Cl/Si0.5Ge0.5(100)-(2×1) (one Cl per dimer atom) + 3.3 O(ads) per nm², cell area 1.23 nm²
functional: RPBE//r²SCAN+rVV10
remark: a rebuilt layer, which a real surface needn't reach; one random arrangement of the alloy; r2SCAN+rVV10 missed its lab check on level shifts
change in vacuum level on surface modification, aligned to the potential in the slab interior: 0.00 eV

hydroxylated wz-ZnO(0001) with a bridging OH density of 5.6 nm⁻², after 5.5 nm⁻² of the OH were replaced by Br, cell area 1.08 nm²
functional: rev-vdW-DF2//r²SCAN+rVV10
remark: the polar slab has an unscreened field
change in vacuum level on surface modification, aligned to the potential in the slab interior: 2.75 eV

initially bare Si(100), with buckled dimers (p(2×2)), after adsorbing 1.7 HCl per nm², 1.18 nm² cell
functional: rev-vdW-DF2//r²SCAN+rVV10
remark: r2SCAN+rVV10 missed its lab check on level shifts
change in vacuum level on surface modification, aligned to the potential in the slab interior: 0.19 eV

β-Si3N4(0001) precovered with 6.0 F nm⁻² and 6.0 NH nm⁻², with a further 0.7 HF nm⁻² adsorbed, cell area 1.50 nm²
functional: RPBE//r²SCAN+rVV10
change in vacuum level on surface modification, aligned to the potential in the slab interior: 0.09 eV